Computed values

| Crystal | Symmetry | Theory | Atomic volume [Å³ per atom] |
|---|---|---|---|
| PdCu4Sn | F-43m, no. 216 | HSE06 | 14.0 |